DFT results

Hf2Zn3Ga in Pmm2, neutral Zn vacancy (next to 1 Ga and 2 Zn), 36-atom cell, from the pure elements; r2SCAN meta-GGA; defect formation enthalpy ΔH_f 1.90 eV
tetragonal YCu2Ga2 in No. 129, point defect V_{Ga}[0] (5-fold site), 30-atom cell, from the pure elements; r²SCAN+SOC (remark: doubtful: it includes the strain energy of another functional's geometry); defect formation enthalpy ΔH_f 2.15 eV
Sr2Ir4InGe3 in P-4m2, neutral Ir vacancy (site 1 of 3), 30-atom cell, from the pure elements; r²SCAN+SOC (remark: doubtful: it includes the strain energy of another functional's geometry); defect formation enthalpy ΔH_f 1.32 eV
NiPS in Pca21, neutral Ni vacancy, 24-atom cell, from the pure elements; PET-OMat-S (machine-learned potential); defect formation enthalpy ΔH_f 2.18 eV
hexagonal RbScTe2 in No. 194, point defect Rb_{i}[0], 32-atom cell, from the pure elements; TM (remark: doubtful: it includes the strain energy of another functional's geometry); defect formation enthalpy ΔH_f 1.15 eV
Chevrel-phase KMo6S8, point defect O_{i}[0], 30-atom cell, from the pure elements; HSE06 hybrid DFT (remark: doubtful: it includes the strain energy of another functional's geometry); defect formation enthalpy ΔH_f -0.78 eV
rhombohedral Ta2RuNiSi2 in No. 160, point defect Si_{i}[0], 24-atom cell, from the pure elements; SCAN+rVV10 (remark: doubtful: it includes the strain energy of another functional's geometry); defect formation enthalpy ΔH_f 1.66 eV
monoclinic Mg4Pb4S7Se in No. 12, point defect V_{Pb}[0] (site 2 of 2), 32-atom cell, from the pure elements; HSE06 hybrid DFT (remark: doubtful: it includes the strain energy of another functional's geometry); defect formation enthalpy ΔH_f 2.43 eV
orthorhombic In3GaAs3Sb in No. 38, point defect Ga_{In}[0] (next to 4 As), 32-atom cell, from the pure elements; DFT-LDA (remark: doubtful: it includes the strain energy of another functional's geometry); defect formation enthalpy ΔH_f 0.16 eV
monoclinic Mo12PtAg2Al in No. 10, point defect Mo_{Ag}[0] (site 2 of 2), 32-atom cell, from the pure elements; HSE06 hybrid DFT (remark: doubtful: it includes the strain energy of another functional's geometry); defect formation enthalpy ΔH_f -1.59 eV
HfZr4C4 in I4/m, neutral Zr vacancy, 36-atom cell, from the pure elements; r²SCAN+SOC (remark: doubtful: it includes the strain energy of another functional's geometry); defect formation enthalpy ΔH_f 6.94 eV
CuZnBi in F-43m, neutral Zn-on-Bi antisite, 24-atom cell, from the pure elements; PET-OMat-S (machine-learned potential); defect formation enthalpy ΔH_f -0.08 eV
orthorhombic Sr4AuZn3 in No. 25, point defect V_{Zn}[0] (site 3 of 3), 32-atom cell, from the pure elements; PET-OMat-S (machine-learned potential); defect formation enthalpy ΔH_f 0.69 eV
SnGe12Si in R3m, neutral Ge vacancy (site 7 of 12), 42-atom cell, from the pure elements; DFT-LDA (remark: doubtful: it includes the strain energy of another functional's geometry); defect formation enthalpy ΔH_f 2.60 eV
rhombohedral Ca3CoMnO6 in No. 167, point defect Co_{Mn}[0], 44-atom cell, from the pure elements; BEEF-vdW (remark: doubtful: it includes the strain energy of another functional's geometry); defect formation enthalpy ΔH_f 2.20 eV
rhombohedral Ti2WNb2C5 in No. 160, point defect V_{C}[0] (next to 6 Nb), 40-atom cell, from the pure elements; DFT (PBEsol); defect formation enthalpy ΔH_f 0.30 eV
monoclinic Au6AgSn5 in No. 6, point defect V_{Sn}[0] (site 1 of 5), 24-atom cell, from the pure elements; HSE06 hybrid DFT (remark: doubtful: it includes the strain energy of another functional's geometry); defect formation enthalpy ΔH_f 0.88 eV
orthorhombic Al4GeSiO10 in No. 38, point defect V_{O}[0] (site 2 of 6), 48-atom cell, from the pure elements; DFT (PBEsol); defect formation enthalpy ΔH_f 6.66 eV
Ti4Ir2Co in R-3m, neutral Ti vacancy (7-fold site), 28-atom cell, from the pure elements; DFT (PBEsol); defect formation enthalpy ΔH_f 2.50 eV
Zr3TaSe8, point defect V_{Se}[0] (site 1 of 4) in a sheet, 36-atom cell, from the pure elements; DFT (PBEsol); defect formation enthalpy ΔH_f 2.31 eV
rhombohedral Ga3AlAs4 in No. 160, point defect V_{Ga}[0] (site 6 of 6), 48-atom cell, from the pure elements; PET-OMAD-S (machine-learned potential); defect formation enthalpy ΔH_f 3.22 eV
Ni8Si in I4/mmm, neutral Si-on-Ni antisite (next to 10 Ni and 2 Si), 27-atom cell, Ni-rich; SevenNet-0 (machine-learned potential); defect formation enthalpy ΔH_f 0.34 eV
trigonal Mg3Y3PtGa2 in No. 157, point defect V_{Y}[0], 27-atom cell, from the pure elements; r2SCAN meta-GGA; defect formation enthalpy ΔH_f 3.66 eV
hexagonal CoNi7 in No. 187, point defect V_{Ni}[0] (site 3 of 3), 24-atom cell, Ni-rich; r²SCAN+rVV10 (remark: doubtful: it includes the strain energy of another functional's geometry); defect formation enthalpy ΔH_f 1.57 eV